{"formula": "WSeTe", "sg": "P-6m2", "xc": "rev-vdW-DF2", "formation enthalpy [eV atom⁻¹]": -0.27}
{"formula": "TiMoAl6", "sg": "No. 12", "xc": "DFT (PBEsol)", "formation enthalpy [eV atom⁻¹]": -0.37}
{"formula": "Ca2In2O5", "sg": "No. 15", "xc": "DFT (PBEsol)", "formation enthalpy [eV atom⁻¹]": -2.11}
{"formula": "Sn2Si3Ge5", "sg": "No. 5", "xc": "PET-OMat-S (machine-learned potential)", "formation enthalpy [eV atom⁻¹]": 0.05}